Interstitial Ir in 4H-SiC in P63mc (4H polytype, charge -1) was studied in r2SCAN (remark: such values missed their lab check; the frozen core may make Si's shifts 10 to 20% too large), where its initial-state Si 2p core-level binding-energy shift relative to the perfect crystal, averaged over 2 atoms 4.0 Å from the defect center equals -0.51 eV.